Calculations on the reaction Si-N + NH3 → Si-NH2 + H-N of one molecule with one Si-N bond in SiN:H (Si-rich, amorphous, H content 13 at.%, model Si52N56H16) (at one 1.78 Å bond picked as typical, with the attacked Si bonded to 3 N and 1 Si, and the leaving N to 3 Si at angles of 116° and 122° to the bond) with rev-vdW-DF2 on r2SCAN+rVV10 geometries (remark: the same calculation in r2SCAN+rVV10 missed its lab check on reaction energies; the glass is a bond-switching model; the attacked bond doesn't fully break) yield a reaction energy relative to the gas-phase molecule and the pristine glass (negative = exothermic) of 1.58 eV.
Calculations on As_i in rhombohedral GeTe with HSE (remark: a lower state may be missing; spin-orbit coupling matters here, and is left out; may be too deep; a charge may not be stable; a less sure level; this method missed its lab check) yield an E(+/0) - E_VBM of 0.01 eV and a donor ionization energy (+/0) of 0.72 eV.
With transition-state theory on r2SCAN+rVV10, we obtain for the reaction Ru(dmpd)2 → C14H21Ru* + H* (by C-H scission, on the surface's metal atoms; Ru(dmpd)2 = bis(2,4-dimethylpentadienyl)ruthenium) on bare cubic TaN(100), distorted (1.54 nm² cell, gas at 10 Pa) (remark: this method missed its lab check on sticking probabilities; its electronic state is in doubt; other bonds change too; the ideal slab's distortion is peculiar to this cell) a common logarithm of the rate coefficient for the reverse process (per second) at 250 °C of 3.4 and a base-10 logarithm of the reactive sticking coefficient, 250 °C of 0.0.
With ωB97M-V//r2SCAN+rVV10, we obtain for disilazane adsorbed on hydroxylated α-Al2O3(0001), with 15.3 bridging OH per nm² (associative (non-dissociative) adsorption at 0.73 nm⁻²) (remark: not checked against measurements) an electronic adsorption energy ΔE_ads, exothermic negative of -0.81 eV.
Calculations on the (Zn_Si–O_i) defect complex in Si (ground-state configuration in each charge state) with DD-r2SCAN yield an acceptor ionization energy (0/-) of 0.84 eV, a pressure coefficient of the energy separation from the VBM up to the (0/-1) level of 39 meV/GPa and a d[EC − ε(0/-1)]/dP of -56 meV/GPa.
Calculations on aluminum impurity atoms dissolved in Ta4N3 [I4/mmm, No. 139] (ordered compound, chemical-potential bounds set by the pure elements or by vacancy formation energy reaching zero, other compounds ignored) with r²SCAN (remark: not checked against measurements) yield an equilibrium interstitial diffusion activation energy Q in the Ta-rich limit, measured from its lowest-energy site of 8.45 eV and an equilibrium interstitial diffusion activation energy Q in the N-rich limit, measured from its lowest-energy site of 8.73 eV.
Calculations on *SiFI2 → *SiFI + *I on the Ni/Si-terminated NiSi(111) facet with optB88-vdW//rev-vdW-DF2 (remark: the same calculation in rev-vdW-DF2 missed its lab check) yield a barrier height from the adsorbed reactant to the transition state of 0.08 eV.
Calculations on an N atom (in Cl2H3HfN2; bonded to 2 H, N and Hf) of the adsorbed product of the step N-HfCl3* + N2H4 → N-HfCl2(NHNH2)* + HCl (earlier: HfCl4 binds at N-H and loses Cl as HCl) on β-Si3N4(0001) with 6.0 NH2 and 6.0 NH per nm² (coverage 0.67 per nm²) with r2SCAN on r2SCAN+rVV10 geometries (remark: the product may have lower forms) yield a Bader effective charge of nitrogen in the ground state of -0.88 e, a Bader charge of N with the core hole (hole charge included) of -1.01 e and a core-hole-induced increase in the adsorbate's Bader electron count (overestimates CT) of 0.22.
With DD-PBE0, we obtain for H at an interstitial site in amorphous Ga-Zn oxide (Ga:Zn = 5:1 at. ratio) (174-atom supercell, sample 5) (remark: a learned potential made the glass; the activation energy is too high, to judge by measurements) an activation energy for long-range migration out of the deepest trap site, charge +1 of 1.20 eV.
Calculations on an O atom (bonded to 1 Ga and 2 Zn; 3.37 Å from the defect) at an O vacancy (charge 0; the missing O was bonded to 1 In and 2 Ga; nearest metals Ga at 1.4 Å, In at 1.7 Å, Ga at 2.9 Å, Zn at 3.3 Å and Ga at 3.4 Å) in amorphous In-Ga-Zn oxide (In:Ga:Zn = 1:2:1) with r²SCAN (remark: such values missed their lab check; a learned potential made the glass) yield a ¹⁷O NMR quadrupolar coupling parameter C_Q of 4.52 MHz and an asymmetry parameter η of the electric field gradient tensor of 0.69.
Calculations on the reaction Si-O + H2O → Si-OH + H-O of one molecule with one Si-O bond in amorphous phase of HfSiO4 (site selected for a low-lying product state, Si–O distance 1.68 Å, first shell of 4 O for the attacked Si and 2 Si for the leaving O, Si–O–Si = 130°) with transition-state theory on r2SCAN+rVV10 (remark: not checked against measurements; a learned potential made the glass; other bonds change too; the search is unsure in glasses with a metal; includes the molecule's move from another atom, where it may react more easily; no tunnelling or back reaction) yield a common logarithm of the rate constant in s⁻¹ at T = 400 °C, given a molecule neighboring the bond of -10.2 and a common logarithm of the rate constant in s⁻¹ at T = 900 °C, given a molecule neighboring the bond of -0.5.
Calculations on a nonpolar o-phase (Pbcn) Hf0.5Zr0.5O2 (100) film with 2 layers of metal ions and vacuum on both sides (orientation given in the axes of a 4.9 × 5.7 × 5.2 Å cell, Hf planes alternating with Zr planes, both faces clean) with r2SCAN+rVV10 (remark: not checked against measurements; the film left that phase as it relaxed, and what it became depends on the search) yield an ECoN in cation layer 1 from the surface (mean of both sides) of 5.0.
With scalar-relativistic r2SCAN, we obtain for a two-atom system of uncharged K and Co in free space (lowest of the calculated electronic states) a highest occupied molecular orbital (HOMO) energy at r = 0.5 Å of -2.79 eV, a highest occupied molecular orbital (HOMO) energy at r = 0.6 Å of -4.32 eV, a highest occupied molecular orbital (HOMO) energy at r = 0.7 Å of -4.49 eV, a highest occupied molecular orbital (HOMO) energy at r = 0.8 Å of -5.09 eV, a highest occupied molecular orbital (HOMO) energy at r = 0.9 Å of -6.09 eV and a highest occupied molecular orbital (HOMO) energy at r = 1 Å of -6.35 eV.
With r2SCAN with semicore states, we obtain for an In atom (bonded to 5 O at 2.04 to 2.24 Å) in amorphous InGaZnO_x (In/Ga/Zn molar ratio 5/1/6) (sample 3, generated by quenching, no defect introduced) (remark: such values missed their lab check, which had only other elements; a learned potential made the glass) a ¹¹⁵In quadrupolar coupling constant C_Q of -153 MHz.
With r2SCAN on r2SCAN+rVV10 geometries, we obtain for a surface Cu atom (bonded to 9 Cu, and to Cl of the adsorbate; 0.1 Å above the adsorbate-free surface's top heavy atom; one of 6 alike) beside reacted GaCl3 (split into ClGa (on Cu) and 2 × Cl (on Cu)) on clean Cu(111) (surface coverage 1.14 nm⁻²) (remark: other products may be lower) a Bader effective charge of copper in the ground state of 0.14 e, a Bader charge of Cu with the core hole (hole charge included) of 0.63 e and a CLS_max − CLS_min for Cu 2p3/2 over like atoms (initial state) of 0.08 eV.
With PBE0-D3(BJ)//ωB97X-D3(BJ), we obtain for the addition reaction MoO2Cl2 + SiH4 → MoO(SiH3)(OH)Cl2 in the gas phase (remark: not checked against measurements) a Δ‡H at 298 K (singlet PES, referenced to separated reactants) of 156.6 kJ/mol.